DFT (r2SCAN) predicts that CsKOsO4 [#82] has a volume of 25.7 Å³ per atom.
DFT (r2SCAN) predicts that La2GaAl2Ge [P-6m2] (+0.5% biaxial strain in the (0001) plane) has a volume of 24.3 Å³ per atom.
DFT (PBEsol) gives HgZnSSe [#186] a volume of 23.8 Å³ per atom.
PBEsol+D3(BJ) gives CdCuTeF [#129] a volume of 16.8 Å³ per atom.
optB88-vdW gives RbLiAg2Te2 [P-3m1] a volume of 28.2 Å³ per atom.
r2SCAN+SOC gives Ti4RuAlC2 [#187] a volume of 13.2 Å³ per atom.
DFT (PBEsol) predicts that In3GaP3As [Cm] has a volume of 24.6 Å³ per atom.
BLYP gives KTl2AlF6 [#225] a volume of 17.8 Å³ per atom.